First-principles data

crystal  case  method  remark  result
glassy SiO2  one CH4 molecule, bottleneck geometry for a single cell: centre to nearest atom of the empty glass 2.26 Å, ring composition 7 Si and 7 O, shortest guest–glass separation H···O 2.13 Å  transition-state theory on r2SCAN+rVV10  not checked against measurements; a learned potential made the glass; uncertain by an order of magnitude or more; a real film may be far more permeable  base-10 logarithm of the gas permeability of that cell in mol/(m·s·Pa) at 25 °C in the dilute limit -41.7; base-10 logarithm of the gas permeability of that cell in mol/(m·s·Pa) at 200 °C in the dilute limit -32.0; base-10 logarithm of the gas permeability of that cell in mol/(m·s·Pa) at 400 °C in the dilute limit -27.1; base-10 logarithm of the gas permeability of that cell in mol/(m·s·Pa) at 900 °C in the dilute limit -21.9
OSG (SiCOH) with two methyl groups per three Si atoms (modeled as Si27C18O45H54)  one CH4 molecule  transition-state theory on r2SCAN on r2SCAN+rVV10 geometries  not checked against measurements; the glass is a bond-switching model; uncertain by an order of magnitude or more; a real film may be far more permeable; in some cells the gas only turns or shifts at the saddle, or one of the path's saddles is unconfirmed, so the barrier may be too low, or a lower path may be missing, or the top is approximate, as no saddle converged, or what the saddle joins is unconfirmed, or the barrier is only a lower bound for its path  log10 of the permeation coefficient in mol/(m·s·Pa) (low-pressure limit, 25 °C, median of 5 cells) -21.5; log10 of the permeation coefficient in mol/(m·s·Pa) (low-pressure limit, 200 °C, median of 5 cells) -18.7; log10 of the permeation coefficient in mol/(m·s·Pa) (low-pressure limit, 400 °C, median of 5 cells) -17.3